{"compound": "1T-NiTe2", "system": "cell and coordinates from the r²SCAN meta-GGA", "method": "r2SCAN+SOC", "remark": "without dispersion, so weakly bound layers or chains may lie too far apart", "ballistic-limit conductance per cross-sectional area, current crossing the (0001) plane [×10¹⁵ S/m²]": 0.482, "ballistic-limit conductance per cross-sectional area, current crossing the (10-10) plane [×10¹⁵ S/m²]": 0.483, "ballistic-limit conductance per cross-sectional area, current crossing the (11-20) plane [×10¹⁵ S/m²]": 0.491, "ballistic-limit conductance per cross-sectional area, current crossing the (10-11) plane [×10¹⁵ S/m²]": 0.472}
{"compound": "Mo(CH2CHCH2)Cp(CO)2 adsorbed on Mo(110) precovered with 1.1 (Cp) per nm²", "system": "cell cross-section 1.75 nm^2", "method": "rev-vdW-DF2", "remark": "it may split as it lands", "net adsorbate charge (Bader partitioning of the electron density) [e]": -2.86, "adsorption-induced work function shift Δφ [eV]": -0.48, "highest harmonic wavenumber of the adsorbate [cm^-1]": 3161}
{"compound": "L21 AlPd2Sc", "method": "r2SCAN+SOC", "remark": "not checked against measurements; the lattice has imaginary phonons at 295 K in one or more functionals", "squared Drude plasma energy [eV²]": 34.6}
{"compound": "otherwise clean Ge(001)-2×1, with its top layer of Si", "system": "reaction Cl* + H* → HCl(g) (recombinative desorption) at the two atoms of one dimer (Si-Cl and Si-H), 2.56 nm² cell", "method": "r2SCAN+rVV10", "ΔZPE of reaction (to separated products) [eV]": -0.08}
{"compound": "c-Si", "system": "substitutional Se (Se_{Si}), net spin moment: 0 μB for charge +2, 1 μB for charge +1", "method": "HSE", "remark": "such energies were too low in their lab check", "vertical emission energy for radiative capture of an electron by the defect in charge state +2 [eV]": 0.58, "vertical photoionisation energy for electron release from charge state +1 [eV]": 0.63, "vertical emission energy for radiative hole capture at charge state +1 [eV]": 0.51, "vertical optical ionization energy, hole to the valence band, initial charge state +2 [eV]": 0.56}
{"compound": "Al0.75Sc0.25N (wurtzite), Hf content 6.25% of cation sites, compensating cation vacancies 2.08% of cation sites", "system": "(0001) growth plane, 0% biaxial strain, disorder represented by a single quasi-random Al32Sc12Hf3N48 supercell", "method": "DFT-LDA", "remark": "not checked against measurements", "unit-cell dimension a [Å]": 3.258, "c-axis length [Å]": 4.850}
{"compound": "bare W(110)", "system": "reaction Mo(cht)(CO)3 → C10H7MoO3* + H* (by C-H scission; Mo(cht)(CO)3 = tricarbonyl(cycloheptatriene)molybdenum) at a full inhibitor layer of acetylacetone (enol) (bound by Hacac → C5H7O2* + ½ H2; 2.7 per nm²), less one molecule per cell,, 1.48 nm² cell", "method": "optB88-vdW//r2SCAN+rVV10", "remark": "not checked against measurements", "apparent barrier (transition state vs. separated reactants) [eV]": -2.79, "energy barrier with respect to the adsorbed state [eV]": 0.54, "transition-state energy difference between the inhibited and uninhibited surfaces (inhibited − uninhibited, each at its best site) [eV]": 1.92, "reaction energy from the separated reactants to the adsorbed products [eV]": -3.32}
{"compound": "monoclinic HfO2", "space_group": "P21/c", "system": "Al on Hf's site next to N on O's site, charge -1, spin 1/2, on the O site with 3 Hf at a mean 2.08 Å, about C1 symmetry, nucleus: N with 1 Al at 1.99 Å and 2 Hf at 2.17 to 2.20 Å, part of the defect and with the most spin", "method": "r2SCAN on HSE06 geometries", "remark": "this charge is never the stable one; in a test radical the isotropic part was over 25% off the all-electron value", "a_iso(¹⁴N) [MHz]": 45.5, "¹⁴N anisotropic hyperfine constant b (A∥ = a + 2b) [MHz]": 37.6}
{"compound": "water molecule taken up intact or as two OH groups by a loosely packed amorphous InGaZnO4 network of density 4.75 g/cm³", "system": "at a site beside a void where it rests at charge 0 as two hydroxyls, with O bonded to Ga at 1.89 Å, Ga at 2.19 Å, and O bonded to Zn at 1.88 Å, In at 2.20 Å, Fermi level at the conduction band minimum, against water vapour", "method": "HSE", "remark": "a learned potential made the glass; not checked against measurements, and a related check on crystals missed; without dispersion; one site in one model; includes a lasting rearrangement of the glass", "formation energy of the defect in the 0 charge state [eV]": -1.30}
{"compound": "Ni at the Mo(110)/β-Si3N4(0001) coincidence interface", "system": "one solute atom per 1.05 nm², with Si3N4 strained 3.6% and 1.5% to fit a 15:2 surface-cell match at 19.5° rotation", "method": "r²SCAN", "remark": "this method missed its lab check; an idealized interface, with no sites tried inside the Si3N4; the fracture surfaces are metastable", "effect of solute on work of separation, per solute atom, Rice-Wang (positive = cohesion-enhancing, negative = embrittling), Mo-side fracture surface carrying the solute [eV]": 0.87, "segregation-induced change in ideal work of fracture per unit area, solute ending up on the Mo fracture surface [J m-2]": 0.13}
{"compound": "amorphous In2O3", "system": "O atom (bonded to 4 In at 2.09 to 2.18 Å), defect-free, quenched sample 4", "method": "r2SCAN with semicore states", "remark": "such values missed their lab check; a learned potential made the glass", "¹⁷O quadrupole coupling C_Q (eQV_zz/h) [MHz]": -2.14}
{"compound": "a 5-atom Pd cluster on bare GaN(10-10)", "system": "lowest form found, unreacted with the surface", "method": "r2SCAN+rVV10", "remark": "this method missed its lab check; this method wrongly makes the bulk metal magnetic", "energy per atom above the bulk-metal reference [eV]": 0.94}
{"compound": "4H-CSi", "system": "pair made of a C antisite on the Si site and an interstitial H atom (C_{Si}–H_{i}), 4H polytype, charge -1, on the Si site with 4 C at 1.88 to 1.89 Å, atom: C with 1 H at 1.11 Å and 3 C at 1.62 to 1.63 Å, part of the defect", "method": "r2SCAN ΔSCF", "remark": "such values missed their lab check; it made C-H's shift too negative", "C 1s XPS chemical shift vs. the mean of all carbon sites in the defect-free crystal [eV]": 1.14}
{"compound": "defect complex V_O + 2 H near the heterointerface of an amorphous Al2O3 film on amorphous InGaZn4O7", "system": "at a depth of 0.2 Å in amorphous Al2O3 from interface 1", "method": "TASK", "remark": "one site in one model; the passivant doesn't stay bonded at the defect; a nearby site is lower; a lower state of another sort isn't counted; its depth differs with its charge; the same calculation in HSE06 missed its lab check", "(+4/+2) charge transition level above the a-InGaZn4O7 VBM [eV]": 0.70}
{"compound": "magnesium at the [1-10] tilt Σ11 (113) symmetric coincidence-site-lattice grain boundary in FCC Ir", "system": "solute at its minimum-energy site, area per solute 0.86 nm²", "method": "r²SCAN", "nearest Ir neighbor distance of the Mg solute [Å]": 2.74, "QTAIM charge of the Mg solute [e]": 1.65, "Voronoi volume V_V of solute Mg [Å³]": 15.4}
{"compound": "reaction Ni(CO)4* → Ni(CO)3* + CO* on Al/Ni-terminated NiAl(110) precovered with 4.3 CO per nm²", "system": "cell cross-section 0.94 nm^2", "method": "optB88-vdW//rev-vdW-DF2", "remark": "the same calculation in rev-vdW-DF2 missed its lab check on clean surfaces' barriers", "TS energy shift, covered minus clean surface, gas-referenced [eV]": -0.03}
{"compound": "Y in place of Hf at the 180° domain wall on (100) in polar orthorhombic (Pca21) HfO2", "system": "with the tetragonal pattern kept and the polar layers in register, charge -1, defect at (0.5, 0, 0.5) of the non-polar parent's cell, one defect per 51 Å² of wall", "method": "LDA on r2SCAN+rVV10 geometries", "remark": "not checked against measurements; the fixed cell favours places midway through a step; uncorrected for its images' field, which can attract the wall", "defect–domain-wall binding energy (positive = attractive) [eV]": 0.032}
{"compound": "RuAl", "space_group": "Pm-3m", "system": "in tension along [110], other stresses relaxed", "method": "r²SCAN", "remark": "run without spin, though a magnetic state lies lower at the highest stress; past the first instability in r2SCAN", "smallest ruthenium–aluminum separation at maximum stress between atoms that were neighbours at zero strain [Å]": 2.48, "maximum Ru–Al bond length at peak stress (bonds as defined in the unstrained crystal) [Å]": 3.05, "d_min(Ru–Ru) at peak stress (neighbor pairs of the unstrained lattice) [Å]": 2.87, "maximum Ru-Ru distance at maximum stress among pairs that are neighbors at zero strain [Å]": 3.37, "d_min(Al–Al) at peak stress (neighbor pairs of the unstrained lattice) [Å]": 2.87, "maximum Al-Al distance at maximum stress among pairs that are neighbors at zero strain [Å]": 3.37}
{"compound": "cubic Nb", "space_group": "Im-3m", "system": "diffusion of the Zn_{Nb}-V_{Nb} complex, path: the lowest for long-range travel", "method": "RPBE", "remark": "an unconfirmed saddle; the same calculation in PBEsol missed its lab check", "minimum eigenvalue of ΔP_ij = P_ij(saddle) − ⟨P_ij(ground state)⟩, averaged over orientations, P being the elastic dipole tensor (positive for expansion) [eV]": -1.2, "intermediate principal value of the saddle-point elastic dipole tensor relative to the orientation-averaged ground state (positive = expansive) [eV]": 3.9, "largest principal value of the saddle-point elastic dipole tensor relative to the orientationally averaged ground-state dipole tensor (positive for lattice expansion) [eV]": 3.9}
{"compound": "m-O2Zr", "system": "Si at the O position (Si_{O}), Wyckoff position 4e, coordinated by 3 Zr and 1 O at an average distance of 2.21 Å", "method": "r²SCAN", "remark": "this charge state isn't settled", "shortest Si–Zr bond length, q = -4 [Å]": 2.42, "magnitude of the Si displacement from its lattice site for defect charge -4 [Å]": 1.30}
{"compound": "one In atom on a perfect, vacancy-free 1T-ZrS2 ML sheet (freestanding)", "method": "rev-vdW-DF2 on r2SCAN+rVV10 geometries", "remark": "the same calculation in r2SCAN+rVV10 missed its lab check", "E_sheet + E_free atom − E_sheet+atom at the most stable site [eV]": 2.49}
{"compound": "rearranged form of amorphous SiO2 with F", "system": "one impact of a neutral 15 eV Ar atom, incident along the normal, aimed at a point 0.1 Å from the highest Si atom, on a line that passes 0.89 Å from F 0.8 Å above the top and 0.10 Å from Si 0.4 Å below the top, slab at 0 K", "method": "r2SCAN molecular dynamics", "remark": "the total energy wasn't well conserved; one trajectory, not a mean; a learned potential made the glass", "total kinetic energy of the atoms remaining at the end of the 310 fs trajectory [eV]": 5.55, "net potential energy gained by the end of the 310 fs simulation [eV]": 5.24, "energy transferred to the surrounding solid, modelled by damping, over the full 310 fs trajectory [eV]": 2.95}
{"compound": "formation of neutral [PdCl(OH)(H2O)2] and H⁺ from the [PdCl(H2O)3]⁺ cation in water", "method": "ωB97M-V/SMD//B3LYP-D4 with 12 explicit outer waters plus a DLPNO-CCSD(T) correction found without them", "remark": "the same calculation in ωB97M-V/SMD missed its lab check; the method's mean absolute error on like measurements is 1.9 log units", "negative base-10 logarithm of the acid dissociation constant at 25 °C": 4.4}
{"compound": "interstitial H2 molecule in amorphous In-Ga-Zn oxide (In:Ga:Zn = 4:1:1)", "system": "average over sites adjacent to voids", "method": "r2SCAN + transition-state theory", "remark": "a learned potential made the glass; not checked against measurements", "log10 rate constant (s⁻¹) for the lowest-barrier conversion of H2 into one metal-bound H and a hydroxyl, q = 0, T = 100 °C": 6.3, "log10 rate constant (s⁻¹) for the lowest-barrier conversion of H2 into one metal-bound H and a hydroxyl, q = 0, T = 250 °C": 8.0, "log10 rate constant (s⁻¹) for the lowest-barrier conversion of H2 into one metal-bound H and a hydroxyl, q = 0, T = 400 °C": 8.9}